Crystal  Space group  Functional  Result
vanadium tin oxide (VSnO2)  R-3m  HSE03  largest local magnetic moment (spin contribution) 1.690 Bohr magnetons
Hf6VSb2  P31m  HISS  electronic density of states near the Fermi level (within about 0.4 eV) 0.538 states/eV per atom